Computed values

DFT (PBEsol) gives RuZn2 [P4/mmm, no. 123] an isotropic shear modulus μ (Hill approximation) of 46.63 GPa, a modulus of elasticity (Hill average) of 124.5 GPa, an elastic stiffness coefficient c11 of 231.3 GPa, an elastic stiffness coefficient c12 of 9.46 GPa, an elastic stiffness coefficient c13 of 115.5 GPa and an elastic stiffness coefficient c33 of 245.5 GPa. DFT (PBEsol) predicts that barium hexafluoroplumbate(IV) (BaPbF6) [R-3, no. 148] has an isotropic shear modulus μ (Hill approximation) of 20.86 GPa, a modulus of elasticity (Hill average) of 52.67 GPa, an elastic stiffness coefficient c11 of 67.19 GPa, an elastic stiffness coefficient c12 of 21.07 GPa and an elastic stiffness coefficient c13 of 14.00 GPa.